Computed values

With transition-state theory on r2SCAN+rVV10, we obtain for the reaction W-O + HF → W-F + H-O of one molecule with one W-O bond in WO₃ (amorphous) (at one 1.94 Å bond picked as typical, with the attacked W bonded to 6 O, and the leaving O to 2 W at an angle of 121° to the bond) (remark: not checked against measurements; a learned potential made the glass; its cells are open ones, with large voids; may be several orders of magnitude too high; the search is unsure in glasses with a metal; the attacked bond doesn't fully break; no tunnelling or back reaction) a log₁₀ of the elementary-step rate constant in s⁻¹ once the molecule has reached the bond, at 25 °C of -3.5 and a log10 of the number of reactions per bond per second at 25 °C when equilibrated with the gas at 1 bar of -4.8.
Calculations on layered hexagonal (held flat) GaN with Ca on 8.33% of the cation sites and Ti on 8.33% of the cation sites (clamped to the wurtzite phase's (0001) plane at +2% biaxial strain, one quasi-random Ga40Ca4Ti4N48 cell) with r²SCAN (remark: not checked against measurements) yield a unit-cell edge length a of 3.311 Å and a cell length c of 4.810 Å.